Computed values

Calculations on an In atom (bonded to 5 O; 3.08 Å from the defect) (the higher in coupling of 2 such) at an O vacancy holding one H (charge -1; as H on metal; the missing O was bonded to 1 In, 2 Ga and 1 Zn; nearest metals Ga at 1.3 Å, In at 1.7 Å, Zn at 2.7 Å, Ga at 3.1 Å and Zn at 3.3 Å) in In-Ga-Zn oxide (amorphous, 2:1:3 metal atomic ratio) with r2SCAN meta-GGA (remark: such values missed their lab check, which had only other elements; a learned potential made the glass; metals trap two of the electrons, and in HSE06 such forms are almost never as stable as charge +1) yield a ¹¹⁵In quadrupolar coupling constant C_Q of 186 MHz and an EFG tensor asymmetry of 0.84. Calculations on a pair of neutral N and Tl atoms in vacuum (lowest-lying state found, measured from the free-atom dissociation limit) with scalar-relativistic r²SCAN (remark: not checked against measurements) yield an E_int at R = 0.2 Å of 8916.8 eV, an E_int at R = 0.25 Å of 5541.7 eV, an E_int at R = 0.3 Å of 3609.1 eV, an E_int at R = 0.35 Å of 2431.6 eV, an E_int at R = 0.4 Å of 1701.3 eV and an E_int at R = 0.45 Å of 1227.3 eV.